Computed values

W2SSe3 in C2/m, 2D form, 2-layer by LDA -> computed minimum direct band gap 1.463 eV
ZnO in P42/mnm, (100) surface, 8.3 Å film by HSE06@PBE -> computed minimum direct band gap 2.878 eV [experimental value: bulk ZnO (P63mc): band gap 3.37 eV (300 K)]